DFT results

| Crystal | Symmetry | Method | Alloy formation enthalpy from the Cm parent compounds Cd$_{4}$Se$_{3}$Te and Cd$_{4}$S$_{3}$Te [meV atom⁻¹] |
|---|---|---|---|
| monoclinic Cd$_{4}$Se$_{2}$STe | Cm | PBEsol | 3.442 |